## LiZn2V3O8 (C2/c, monoclinic)
r2SCAN+U results
m_e*: 3.40 m_0

## Pd6In2As (P-62m, hexagonal)
r2SCAN meta-GGA results
CIELAB lightness L*: 82
CIELAB a*: -3
yellowness (b*): 9
colour coordinate C* (CIELAB): 9

## CaAu2Si2 (I4/mmm, tetragonal)
r2SCAN meta-GGA results
optical reflectivity R at 450 nm: 51 %
optical reflectivity R at 550 nm: 41 %
optical reflectivity R at 633 nm: 41 %
optical reflectivity R at 650 nm: 42 %

## BaSe2S (Cc)
r2SCAN+rVV10 shifted to the HSE06 gap results
long-wavelength limit of the optical refractive index n_∞: 2.44
high-frequency dielectric constant: 5.95
index of refraction n for 589 nm light: 2.67
birefringence in the long-wavelength limit: 0.450
birefringence at a wavelength of 589 nm: 0.612
V-number: 7.1

## BaIn2Te2S2 (Cccm)
HSE06 hybrid DFT results
calculated direct band gap: 2.73 eV
calculated band gap with SOC: 2.40 eV
calculated E_g^dir (with SOC): 2.66 eV

## BaSrPd10 (Pmmm)
r2SCAN meta-GGA results
imaginary dielectric function ε_2 (interband only) at 3 eV: 9.5
imaginary dielectric function ε_2 (interband only) at 5 eV: 5.1

## MnMoF6 (R-3, rhombohedral)
r2SCAN+U shifted to the HSE06 gap results
n_⊥c (λ = 589 nm): 1.63
index of refraction along c at a wavelength of 589 nm: 1.66

## C18H28N2O2 (P-1, triclinic)
r2SCAN+rVV10 results
elastic modulus c44: 5.7 GPa
elastic modulus c55: 11.8 GPa
elastic modulus c66: 9.6 GPa
elastic modulus c14: 2.7 GPa
elastic modulus c15: 1.7 GPa
elastic modulus c16: 2.9 GPa

## La2Ir4GaAs3 (P-4m2)
r2SCAN meta-GGA results
resistivity–mean free path product along the worst axis: 29.1 ×10⁻¹⁶ Ω m²

## CaLaPt (Amm2, orthorhombic)
r2SCAN meta-GGA results
minimum La–Pt interatomic distance: 2.95 Å
minimum Ca–Pt interatomic distance: 3.03 Å

## C2H3CdCl2N3S (P21/c)
r2SCAN+rVV10 results
bulk elastic modulus: 20 GPa

## Na2H2S (I4/mmm, tetragonal)
r2SCAN with spin–orbit coupling results
depth of the split-off band below the valence-band maximum: 0.071 eV
spin-orbit-induced spin splitting in the valence band: 0.00 meV
valence-band spin-splitting strength α_v: 0.00 eV Å
conduction-band spin splitting Δ_c: 0.00 meV
spin-splitting strength α in the conduction band: 0.00 eV Å